First-principles data

Calculations on a sheet of CoICl with optB86b-vdW (remark: doubtful: it includes the strain energy of another functional's geometry) yield an E_mix (reference: CoCl₂ and CoI₂ sheets of the same type) of -7.542 meV per atom.